First-principles data

LiAgSO4(100) in I-4, 7.6-Å-thick slab by r²SCAN → calculated band gap 3.35 eV
V2AgO6 in P-1 by PBEsol (remark: doubtful: the gap is so narrow that the bands may be crossed or inverted) → calculated band gap 0.13 eV
ZrPtSi in P6_3mc by MVS → calculated band gap 0.00 eV
LiMg3Rh4Zn4 in Cm by PBEsol → calculated band gap 0.00 eV